[DFT-PBEsol] rhombohedral Li4CaCdGe2 [R-3m, no. 166], (0001) biaxial strain, ε_∥ = +2%, ε_⊥ = 0: electronic density of states near the Fermi level (within about 0.2 eV) = 0.258 states/eV per atom
[DFT-PBE] tetragonal VCoB2 [I-4m2, no. 119]: electronic density of states near the Fermi level (within about 0.2 eV) = 0.493 states/eV per atom
[DFT-PBEsol] orthorhombic ZrTiMo2Si4 [Pmm2, no. 25]: electronic density of states near the Fermi level (within about 0.2 eV) = 0.603 states/eV per atom
[r2SCAN+rVV10] Re2Se3Te [P3m1]: electronic density of states near the Fermi level (within about 0.2 eV) = 0.621 states/eV per atom, near-E_F spin polarization = 34.11 %, largest atomic spin magnetic moment = 0.892 μ_B
[DFT-PBE] orthorhombic Sn2GeC [Pmm2, no. 25] (remark: doubtful): electronic density of states near the Fermi level (within about 0.2 eV) = 0.346 states/eV per atom, mean Fermi velocity ⟨v_F⟩ = 6.717 10⁵ m/s
[DFT-PBE] B19 TiPt: electronic density of states near the Fermi level (within about 0.2 eV) = 1.019 states/eV per atom, mean Fermi velocity ⟨v_F⟩ = 3.370 10⁵ m/s, E − E(CsCl-type) = -140.7 meV atom⁻¹
[DFT-PBE] orthorhombic Pb2ZrRuO6 [Pmm2, no. 25]: electronic density of states near the Fermi level (within about 0.2 eV) = 0.274 states/eV per atom, near-E_F spin polarization = -79.66 %, largest atomic spin magnetic moment = 1.373 μ_B
[DFT-PBEsol] face-centered cubic silver: electronic density of states near the Fermi level (within about 0.2 eV) = 0.263 states/eV per atom, mean Fermi velocity ⟨v_F⟩ = 14.19 10⁵ m/s, shear modulus (VRH average) = 35.40 GPa, Young's modulus (Voigt–Reuss–Hill average) = 96.60 GPa, elastic modulus C11 = 143.9 GPa, elastic modulus C12 = 106.2 GPa; vs lab value: shear modulus 28 GPa (approximate), Young's modulus 76 GPa (fcc, annealed), C11 124 GPa (fcc, 298 K), C12 90 GPa (fcc, single crystal)
[PBEsol+D3(BJ)] hexagonal zinc germanium nitride [P-6m2, no. 187], lattice parameters set to ZnSiN2 values: electronic density of states near the Fermi level (within about 0.2 eV) = 0.262 states/eV per atom, mean Fermi velocity ⟨v_F⟩ = 4.691 10⁵ m/s
[AM05] NbAs [Fm-3m]: electronic density of states near the Fermi level (within about 0.2 eV) = 0.860 states/eV per atom, mean Fermi velocity ⟨v_F⟩ = 5.483 10⁵ m/s
[DFT (LDA)] CaCdSn [P-62m], +1.12% shear strain between [11-20] and [1-100]: electronic density of states near the Fermi level (within about 0.2 eV) = 0.131 states/eV per atom, E_strain = 0.239 meV atom⁻¹, σ_shear = 0.300 GPa
[rev-vdW-DF2] rhombohedral GePb2C2 [R3m, no. 160]: electronic density of states near the Fermi level (within about 0.2 eV) = 0.364 states/eV per atom
[vdW-DF-C09] orthorhombic NiGe [Pnma], +1% biaxial strain in the (001) plane: electronic density of states near the Fermi level (within about 0.2 eV) = 0.302 states/eV per atom, E_strain = 1.752 meV atom⁻¹, mean in-plane stress σ_∥ (positive = tensile) = 2.278 GPa
[DFT-PBEsol] NbWS4, free-standing 2D crystal, in-plane strain: +4%, biaxial: electronic density of states near the Fermi level (within about 0.2 eV) = 0.391 states/eV per atom, E_strain = 44.74 meV atom⁻¹, average in-plane stress σ_2D (+ tensile, − compressive) = 5.625 N/m
[DFT-PBEsol] orthorhombic Pt3Fe2Ni [Pmm2, no. 25]: electronic density of states near the Fermi level (within about 0.2 eV) = 0.858 states/eV per atom, near-E_F spin polarization = -23.18 %, largest atomic spin magnetic moment = 2.933 μ_B
[DFT-PBEsol] rhombohedral TiNbO4 [R-3m, no. 166]: electronic density of states near the Fermi level (within about 0.2 eV) = 0.625 states/eV per atom, near-E_F spin polarization = 91.97 %, largest atomic spin magnetic moment = 0.485 μ_B